{"formula": "Mg6Pt5Zn", "sg": "P2/m", "xc": "r²SCAN", "width of hyperbolic range [eV]": 0.00, "mean interband ε2 from 800 to 2500 nm": 46}
{"formula": "La3Pd2In3", "sg": "P-62m", "xc": "r²SCAN", "reflectance (450 nm) [%]": 44, "reflectance (550 nm) [%]": 53, "reflectance (633 nm) [%]": 55, "reflectance (650 nm) [%]": 56}
{"formula": "TlAuPaTe3", "sg": "P21/m", "xc": "r²SCAN+rVV10 shifted to the HSE06 gap", "refractive index at long wavelengths": 3.23, "electronic permittivity": 10.4, "refractive index at 589 nm": 3.92, "birefringence at long wavelengths": 0.283, "birefringence at 589 nm": 0.620, "onset of direct absorption at 1 per μm [eV]": 1.17}
{"formula": "RbKTe2", "sg": "P-62m", "xc": "r²SCAN+rVV10", "gap slope with pressure [meV/GPa]": -85.8, "theoretical gap slope with log volume [eV]": 1.28, "theoretical least direct gap slope with log volume [eV]": 0.73, "hydrostatic bulk modulus [GPa]": 14.9}
{"formula": "Na2NiTeO6", "sg": "P-31c", "xc": "r²SCAN+U shifted to the HSE06 gap", "refractive index at long wavelengths": 2.11, "electronic permittivity": 4.46, "refractive index at 589 nm": 2.25, "birefringence at long wavelengths": 0.232, "birefringence at 589 nm": 0.304, "Abbe number": 9.7}
{"formula": "MgNi2RhB", "sg": "P4/mmm", "xc": "r²SCAN", "interband ε2 (3 eV)": 8.3, "interband ε2 (5 eV)": 5.1}
{"formula": "Pd4Au4In", "sg": "I4/mmm", "xc": "r²SCAN", "electrons per atom (filled shells, In 5p)": 2.0, "band centre from the Fermi level (filled shells, In 5p) [eV]": -4.07}
{"formula": "ScFe2Ga2C", "sg": "P4/mmm", "xc": "r²SCAN", "shear modulus [GPa]": 72.5, "Young's modulus [GPa]": 183, "Poisson ratio": 0.26, "density [g/cm³]": 6.40, "hydrostatic bulk modulus [GPa]": 127, "universal anisotropy index": 0.33}
{"formula": "Tl2CaNb2O7", "sg": "C2/m", "xc": "r²SCAN+rVV10", "electron density of states mass [m_e]": 1.3, "effective density of conduction states at 300 K [per cm³]": 3.7e+19, "distance to the next conduction band [eV]": 0.11, "hole mass [m_e]": 1.1, "hole density of states mass [m_e]": 1.7, "effective density of valence states at 300 K [per cm³]": 5.6e+19}
{"formula": "TiCo3H", "sg": "Pm-3m", "xc": "r²SCAN", "states at the Fermi level per eV per atom of its element (Ti 3d)": 0.11, "states at the Fermi level per eV per atom of its element (Co 3d)": 0.70, "states at the Fermi level per eV per atom of its element (H 1s)": 0.009}
{"formula": "CaMg3Cu", "sg": "Cmmm", "xc": "r²SCAN", "states at the Fermi level [per eV per atom]": 0.45}
{"formula": "PrPO4", "sg": "P21/c", "xc": "r²SCAN", "electron mass (at 7° from the normal to the bc plane) [m_e]": 0.89, "electron mass (at 7° from c) [m_e]": 2.6, "electron mass (along b) [m_e]": 3.8}
{"formula": "Na2Ca3CeSe6", "sg": "C2/m", "xc": "HSE", "theoretical band gap [eV]": 1.92}
{"formula": "Ir2GaAl3", "sg": "Pmc21", "xc": "r²SCAN", "remark": "metallic, and in good metals electrons carry most of the heat", "bulk over shear modulus": 2.01, "longitudinal sound speed [km/s]": 5.34, "transverse sound speed [km/s]": 2.92, "mean sound speed [km/s]": 3.25, "Debye temperature [K]": 395, "minimum lattice thermal conductivity [W/(m K)]": 1.0}
{"formula": "FeGeSe", "sg": "P21/c", "xc": "r²SCAN + SOC", "valence spin splitting [meV]": 0.00, "valence spin splitting coefficient α [eV Å]": 0.00, "conduction spin splitting [meV]": 0.00, "conduction spin splitting coefficient α [eV Å]": 0.00}
{"formula": "La3YSb2", "sg": "Immm", "xc": "r²SCAN+rVV10", "volume [Å³ per atom]": 31.9}